1. bixbyite indium oxide, point defect Se_O, charge +1, spin 1/2, about C1 symmetry: r2SCAN on HSE06 geometries (remark: this charge is never the stable one) total indium spin population 0.04 electrons, total oxygen spin population 0.56 electrons, total selenium spin population 0.40 electrons